Simulation summary

With r2SCAN+rVV10, we obtain for tricarbonyl(cycloheptatriene)molybdenum adsorbed on a full inhibitor layer of acetic acid (bound by AcOH + NH2* → C2H3O2* + NH3; 4.3 per nm²), less one molecule per cell, on a-Si3N4 with 4.3 NH2/nm² and 4.3 NH/nm² (1.16 nm² surface unit cell) (remark: not checked against measurements; one patch of a glass that a learned potential made; the slab has a lower form) a molecular ΔE_ads (negative for binding) of -0.86 eV.
With HSE06 hybrid DFT, we obtain for Si on Ge's site in α-GeTe in R3m (with the pure elements as reservoirs) (remark: not checked against measurements) a formation energy with the Fermi level at midgap of 0.58 eV, a favored charge state for the Fermi level at the gap center of 0.00 e and a defect formation energy at the valence band maximum (q = 0) of 0.58 eV.
With r2SCAN molecular dynamics, we obtain for one impact of a neutral 25 eV H atom on clean Mo(110) surface (launched straight down at a 0 K slab, toward a spot 0.1 Å from the highest Mo atom, on a line 0.10 Å from a top Mo and 1.47 Å from another Mo 2.1 Å below the top, depths counted down from the highest host atom, negative values lying above it) (remark: one trajectory, not a mean; leaves out the loss to the electrons, which may be larger) a slab KE at t = 5.2 fs of 1.02 eV, a slab KE at t = 6.1 fs of 1.00 eV and a slab KE at t = 46.4 fs of 0.27 eV.
With B2GP-PLYP-D3(BJ)//ωB97X-D3(BJ), we obtain for gaseous LaH(NHMe)2 (name: hydridobis(methylamido)lanthanum) (remark: not checked against measurements) a vertical ionization potential of 8.05 eV, an adiabatic ionization energy (rearranged cation) of 5.87 eV, a vertical electron affinity (VEA) of 0.20 eV, an EA_adiab of 0.37 eV and a negative-ion vertical detachment energy of 0.45 eV.
Calculations on a vacancy of Mg next to interstitial H in MgO in Fm-3m (charge +1, spin 1, about Cs symmetry, nucleus: O with 6 Mg at 2.08 to 2.14 Å, 2.94 Å from the atom with the most spin, mean of 4 alike) with r2SCAN on HSE06 geometries (remark: HSE06, which gave the structure, may spread the hole too far) yield a ¹⁷O nuclear quadrupole coupling e²Qq/h of -0.74 MHz and an atomic spin population (Voronoi partitioning) of 0.036 electrons.
With r2SCAN+rVV10, we obtain for polar orthorhombic (Pca21) ZrO2 with Ga on 6.25% of the cation sites and Nb on 6.25% of the cation sites (stress-free, one Zr28Ga2Nb2O64 SQS, homogeneous ferroelectric reversal, oxygen shifting across the cation planes via the Pbcm phase) a volume per cation at the transition state of 32.66 Å3 and a calculated band gap Eg (at the transition state) of 3.71 eV.
With detailed balance with unit sticking on RPBE//rev-vdW-DF2, we obtain for CH3C(O)CHCCH2 adsorbed on Sc/Si-terminated ScSi(010) (axes c < a < b) (remark: the same calculation in rev-vdW-DF2 missed its lab check on binding energies; the program warned about an electronic state) a log10 k_des(200 °C) in s⁻¹ of -7.3, a log10 k_des(300 °C) in s⁻¹ of -2.7 and a log10 k_des(400 °C) in s⁻¹ of 0.5.
Calculations on an O atom (neighbours Zn at 1.98 Å (which has 4 O), Zn at 2.00 Å (4 O), Zn at 2.06 Å (4 O), In at 2.17 Å (5 O); 2.73 Å from the defect) at an O vacancy (charge 0; the missing O was bonded to 3 In; nearest metals In at 1.8 Å, In at 1.9 Å, In at 2.7 Å, Zn at 3.0 Å and Zn at 3.3 Å) in amorphous In-Zn mixed oxide with a molar In-to-Zn ratio of 1:1 with r2SCAN meta-GGA (remark: not checked against measurements; a learned potential made the glass; with the core hole its sign may differ) yield an initial-state O 1s core-level binding energy shift relative to the O average in the defect-free film of 0.22 eV and a defect-induced initial-state shift in the O 1s binding energy of the same atom of 0.25 eV.
Calculations on the L12 Al3Sc(111)/L12 Al3Sc(111) interface with 11.5 × 10¹⁴ N atoms/cm² (from bottom to top, no twist between close-packed directions, aligned leads) with r2SCAN meta-GGA (remark: this method missed its lab check; an idealized interface; the parted faces rebuild) yield a W_sep (weakest cleavage plane) of 2.34 J m-2.
Calculations on the gas-phase dissociative electron attachment e⁻ + AlMe3(C2H4) → AlMe2(C2H4) + CH3⁻ with B2GP-PLYP-D3(BJ)//ωB97X-D3(BJ) (remark: not checked against measurements) yield a thermochemical reaction threshold ΔE(0 K) of 2.69 eV.
Calculations on a free-standing (001) film of 6 cation layers cut from monoclinic (P21/c) HfO2 (with 1 HF taken up on each face per 26 Å² cell) with LDA on r2SCAN+rVV10 geometries (remark: not checked against measurements) yield a surface energy σ (mean of both faces, relative to the crystal and free HF at 0 K) of 0.18 J m-2, a total energy referenced to the bulk monoclinic (P21/c) crystal and isolated HF molecules at T = 0 K of 50.8 meV per cation and an adsorption energy per HF relative to the bare film (negative if favorable) of -2.967 eV.
With optB88-vdW//r2SCAN+rVV10, we obtain for the reaction [C4H12NSi]* + Mo(PhEt)2 → [C4H12NSi]Mo(PhEt)* + PhEt (Mo(PhEt)2 = bis(ethylbenzene)molybdenum) at a full inhibitor layer of bis(dimethylamino)dimethylsilane (bound by SiMe2(NMe2)2 + H* → SiC4H12N* + C2H7N; 2.1 per nm²) on amorphous SiO2 film surface with an areal OH density of 4.1/nm² (1.45 nm² surface unit cell) (remark: not checked against measurements; from a constrained structure, not a true saddle; one patch of a glass that a learned potential made; the slab has a lower form) a TS energy relative to separated reactants of 0.84 eV and an activation energy from the adsorbed state of 1.90 eV.